DFT results

compound & case & theory & remark & result \\
\hline
oxygen vacancy in amorphous In–Hf–O (In:Hf = 5:1) & site-averaged value & HSE06 hybrid DFT & a learned potential made the glass; not checked against measurements; the RPA puts such levels lower in energy; leaves out sites that trap nothing, so probably too deep for the whole film; some of its traps are shallow in r2SCAN, and may ionise in a larger cell & transition level below conduction band (+2/0) -0.43 eV; transition level below conduction band (+2/0, after any downhill hop at each charge) -0.58 eV; transition level below conduction band (+2/0, with both charges kept at one site) -0.04 eV \\
an O vacancy in amorphous In-Si oxide (In:Si = 14:1) & mean over 4 sites with 3 In around the O site & HSE06 hybrid DFT & a learned potential made the glass; not checked against measurements; the RPA puts such levels lower in energy; leaves out sites that trap nothing; some of its traps are shallow in r2SCAN, and may ionise in a larger cell & transition level below conduction band (+2/0, after any downhill hop at each charge) -0.77 eV; transition level below conduction band (+2/0, with both charges kept at one site) -0.21 eV \\
substitutional chlorine impurity (Cl_O) in amorphous In-Ga-Zn-O of composition In:Ga:Zn = 1:3:6 & at the oxygen site bound to gallium at 1.82 and 1.83 Å and to zinc at 1.98 Å before defect formation & DD-PBE0 & a learned potential made the glass; not checked against measurements; one site in one model; one of its charges may have a lower form; the ion has left its site, so it's more like an interstitial near a neutral vacancy; includes a lasting rearrangement of the glass & transition level below conduction band (+1/-1) 0.41 eV \\
N-for-O substitution in amorphous Ga-Zn oxide with 1 Ga to every 1 Zn & at the oxygen site bound to gallium at 1.85 and 1.89 Å and to zinc at 1.97 Å before defect formation & HISS & a learned potential made the glass; not checked against measurements, and a related check on crystals missed; a single hole may be bound too weakly; one site in one model & transition level below conduction band (+1/0) 2.17 eV; transition level above valence band (+1/0) 1.58 eV \\